DFT results

In<sub>2</sub>SnBr<sub>2</sub>I<sub>2</sub> in C2/m by r2SCAN+rVV10+SOC → theoretical band gap 1.63 eV
La-Y-Pd-In compound LaYPd<sub>2</sub>In<sub>4</sub> in Amm2, (0 1 0) slab, 9.1 Å film by hybrid DFT (HSE06) → theoretical band gap 0.00 eV
TaPt in P4/mmm, (110) surface, 5.9 Å film by BEEF-vdW → theoretical band gap 0.00 eV; vs lab value: bulk TaPt (phase not stated): band gap = 0 eV (a metal, no gap)
KTlCdSnTe<sub>4</sub> in I222 by hybrid DFT (HSE06) → theoretical band gap 1.77 eV
Nb3B4 in Immm by hybrid DFT (HSE06) → theoretical band gap 0.00 eV; vs lab value: band gap = 0 eV (metallic, no gap)
Sc2Se3 in P21/m, (010) surface, 3.8 Å film by hybrid DFT (HSE06) → theoretical band gap 2.78 eV; vs lab value: bulk Sc2Se3 (Fddd): band gap = 2.13 eV
Ca-In-Bi compound CaIn<sub>3</sub>Bi<sub>2</sub> in C2/c by r2SCAN+SOC → theoretical band gap 0.00 eV
celestite (SrSO<sub>4</sub>), (0 0 1) slab, 3.4 Å film by HSEsol → theoretical band gap 6.11 eV
palladium zirconium tungsten selenide PdZrWSe<sub>6</sub> in Cm, nanosheet, 1 layer by rev-vdW-DF2 → theoretical band gap 0.00 eV
La-Ni-In compound LaNi<sub>4</sub>In<sub>6</sub> in I-42m, (0 0 1) slab, 14.2 Å film by hybrid DFT (HSE06) → theoretical band gap 0.00 eV
AgZn4 in C2/m, (001) surface, 11.6 Å film by HSEsol → theoretical band gap 0.00 eV
francium manganese bromide FrMnBr<sub>3</sub> in P6<sub>3</sub>/mmc by LDA+U (remark: not the ground state) → theoretical band gap 2.54 eV
yttrium platinum germanide YPt<sub>2</sub>Ge in Pnma, (1 1 0) slab, 7.6 Å film by DFT-PBEsol → theoretical band gap 0.00 eV
gadolinium cobalt boride GdCoB<sub>2</sub> in Cc by hybrid DFT (HSE06) → theoretical band gap 0.00 eV
YRuO4 in P21/c, (001) surface, 10.8 Å film by hybrid DFT (HSE06) → theoretical band gap 0.00 eV
La-Pt-Ni-Pd compound La<sub>4</sub>PtNi<sub>2</sub>Pd in Pmm2 by HISS → theoretical band gap 0.00 eV
Sc-Zr-Zn compound ScZr<sub>5</sub>Zn<sub>4</sub> in P4/mmm by DFT (r2SCAN) → theoretical band gap 0.00 eV
Pb<sub>4</sub>Sn<sub>4</sub>Se<sub>2</sub>TeS<sub>5</sub> in Pm by vdW-DF3-opt2 → theoretical band gap 0.00 eV
NiAgCu12Ge2 in Imm2 by DFT (r2SCAN) → theoretical band gap 0.00 eV
TiAgAl2 in I-4m2 by HSE12 → theoretical band gap 0.00 eV
indium gallium telluride In<sub>3</sub>Ga<sub>2</sub>Te<sub>5</sub> in C2/m by hybrid DFT (HSE06) → theoretical band gap 0.00 eV
Co3Ni2 in R-3m, (0001) surface, 10.0 Å film by N12 → theoretical band gap 0.00 eV
Sr-Zn-Ga compound SrZnGa<sub>2</sub> in Cmcm, (0 0 1) slab, 10.1 Å film by rev-vdW-DF2 → theoretical band gap 0.00 eV
WNiSi, (001) film, about 10 Å thick (on the ordered crystal's own axes) by hybrid DFT (HSE06) → theoretical band gap 0.00 eV
CsTaAsPO<sub>8</sub> in Cm by hybrid DFT (HSE06) → theoretical band gap 5.19 eV
scandium nickel aluminum silicide Sc<sub>3</sub>NiAl<sub>3</sub>Si<sub>2</sub>, (10-10)-oriented slab, about 11 Å thick (on the ordered crystal's own axes), with Y for the outermost Sc by DFT (LDA) → theoretical band gap 0.00 eV
barium hafnium zirconium phosphide Ba<sub>3</sub>HfZr<sub>2</sub>P<sub>6</sub> in C2/m by hybrid DFT (HSE06) → theoretical band gap 0.00 eV
Mg-Y-Sc compound Mg<sub>3</sub>YSc<sub>3</sub> in P6<sub>3</sub>/m by OFR2 → theoretical band gap 0.00 eV
Ag3LaGa2O6 in C2/m by WC → theoretical band gap 0.99 eV
scandium zirconium nitride Sc<sub>5</sub>ZrN<sub>6</sub> in C2/m by DFT (r2SCAN) → theoretical band gap 0.00 eV
lanthanum gold germanide LaAuGe in P6<sub>3</sub>/mmc by r2SCAN+SOC → theoretical band gap 0.00 eV
titanium phosphide TiP in I4<sub>1</sub>md by SOGGA → theoretical band gap 0.00 eV